Task: estimate the HSE12 result for Rb₂Ag₂ThO₄ [C2/m, monoclinic].
Answer: B0 49 GPa